At the DFT (PBE) level, cubic SrCaOsH₆ (F-43m) shows a volume of 11.5 A^3/atom.
According to revPBE, an O-for-F substitution (site 2 of 3) in monoclinic Li₆F₅Cl (P2/m) (1 in 10) (remark: doubtful) has a net spin magnetization integrated over the cell of 1 μ_B.
At the PBE+D3(BJ) level, trigonal MoSeTe (P-3m1) shows a volume of 21.9 A^3/atom.
According to PET-OMat-S (machine-learned potential), WC-type MoC has a volume of 10.4 A^3/atom.
According to DFT (PBEsol), a (11-20)-oriented hexagonal MgIn₂TiN₄ surface (P-6m2) (5.3 Å film) has an electron affinity (EA) of 4.26 eV.
According to DFT (PBEsol), a (110)-oriented tetragonal CoCuAl₂ surface (P4/mmm) (6.1 Å film) has a vacuum work function of 4.78 eV.
At the LAK level, Al5PAs4 (R3m) shows a calculated max. energy gap near EF of 2.102 eV and a calculated energy gap between occupied and unoccupied states of 2.102 eV.
According to DFT (PBEsol), GeSiO4 (Cmmm) has a calculated lowest direct bandgap of 3.049 eV.
According to PBEsol+D3(BJ), a 2D sheet of trigonal InGaSeTe (P3m1) (2 layers) (remark: doubtful) has an electron affinity (EA) of 4.33 eV.
According to SevenNet-0 (machine-learned potential), a (001)-oriented orthorhombic CaGe surface (Cmcm) (3.9 Å film) has a surface formation energy of 0.69 J/m².
At the r2SCAN meta-GGA level, a (010)-oriented orthorhombic FeNi₃B₄ surface (Amm2) (7.1 Å film) shows a magnetization M of 0.23 μB/atom.
According to DFT (PBEsol), CuPt-ordered InGaP₂ has a volume of 22.7 A^3/atom.
At the DFT (PBE) level, a neutral Pb vacancy in PdPb2 (I4/mcm) (24-atom cell) shows an electronic density of states near the Fermi level (within about 0.4 eV) of 0.475 states/eV per atom.
According to HSE06 hybrid DFT, a neutral Sb-site vacancy (site 3 of 5) in triclinic InAl₄Sb₅ (P1) (30-atom cell) (remark: doubtful) has a net spin magnetization integrated over the cell of 0.500 μ_B and a largest on-site spin moment of 0.063 μ_B.
According to r2SCAN meta-GGA, monoclinic Pb₂Bi₂Fe₂ZrTiO₁₂ (C2) (remark: not the ground state; doubtful) has a CBM effective mass of 1.33 m0.
At the DFT (PBEsol) level, a neutral Rh vacancy in RuRhCoAl3 (Amm2) (24-atom cell) shows a mean outward displacement of first-shell atoms from the defect site of -0.028 angstrom and a greatest distance moved by any host atom of 0.085 angstrom.